{"compound": "tetragonal Mg2SeTe", "space_group": "I-42d, No. 122", "system": "+1.5% equibiaxial strain in (100)", "method": "PBEsol", "V/N [Å3/atom]": 30}
{"compound": "CsHO", "space_group": "Cmc21", "method": "PBEsol", "V/N [Å3/atom]": 17}